GGA-PBEsol run on Rb₂Cu₂TeSe (space group Amm2) finished: directionally averaged hole effective mass (harmonic mean) = 0.487 m0, arithmetic mean of the Voigt and Reuss shear moduli = 6.58 GPa, Hill-averaged Young's modulus = 17.30 GPa, Poisson's ratio (Hill) = 0.314, aggregate compressional wave velocity V_P = 2.447 km/s